First-principles data

formula, symmetry, theory, electrical resistivity at 300 K [μΩ-cm]
AuGe2InLa, I-4m2, PBEsol, 35.8